Calculated properties

With r2SCAN meta-GGA, we obtain for the 96 O atoms in amorphous InGaZnO4 of low density (5.53 g/cm³) (defect-free, quenched sample 8) (remark: not checked against measurements; a learned potential made the glass) a mean O 1s core-level binding-energy shift in the initial-state approximation for the 11 sites coordinated by 2 Ga and 1 Zn, referenced to the mean of all O sites of 0.21 eV, a mean O 1s core-level binding-energy shift in the initial-state approximation for the 7 sites coordinated by 1 Ga and 2 Zn, referenced to the mean of all O sites of -0.26 eV, a mean O 1s core-level binding-energy shift in the initial-state approximation for the 4 sites coordinated by 1 Ga and 3 Zn, referenced to the mean of all O sites of 0.24 eV, a mean O 1s core-level binding-energy shift in the initial-state approximation for the 4 sites coordinated by 2 In and 1 Ga, referenced to the mean of all O sites of 0.07 eV, a mean O 1s core-level binding-energy shift in the initial-state approximation for the 3 sites coordinated by 2 In and 2 Ga, referenced to the mean of all O sites of 0.30 eV and an initial-state O 1s core-level shift (CLS) averaged over the 3 sites bonded to 2 In, 1 Ga and 1 Zn and referenced to the mean binding energy of all O sites of -0.14 eV.
With r²SCAN on PBEsol geometries, we obtain for random substitution of tungsten by silicon in tungsten monocarbide (WC) (P-6m2) (24% of W sites, equivalent to 11.8 per 100 total lattice sites) (remark: some light atoms bonded to each other) an approx. W share of PDOS(EF) of 79 %, an approx. C share of PDOS(EF) of 19 % and an approx. Si share of PDOS(EF) of 2 %.
Calculations on H⁺ release from [Zn(C2H7NO)(H2O)4]²⁺ yielding [Zn(C2H7NO)(OH)(H2O)]⁺ + 2 H2O in water (ligand, in any protonation state: ethanolamine) with r²SCAN-D4/SMD//B3LYP-D4 with 12 explicit outer waters (remark: the same calculation in ωB97M-V/SMD missed its lab check; the method's mean absolute error on like measurements is 2.6 log units) yield an ionisation constant pKa at 25 °C of 9.1.
With HSE06 hybrid DFT, we obtain for a defect pair of a substitutional indium atom and a vacancy in diamond cubic elemental silicon (Fd-3m) (charge -2, spin 1/2, about C2h symmetry, nucleus: Si with 3 Si at 2.34 to 2.38 Å and 1 In at 2.81 Å, 3.76 Å from the atom with the most spin, mean of 2 alike) (remark: rough, as it's sensitive to the k-mesh; the isotropic part lacks core polarization) an eigenvalue of A(²⁹Si) closest to zero of 33.1 MHz, an intermediate-magnitude principal value of the ²⁹Si hyperfine tensor of 33.5 MHz and a silicon-29 hyperfine interaction along the principal axis of strongest coupling of 36.5 MHz.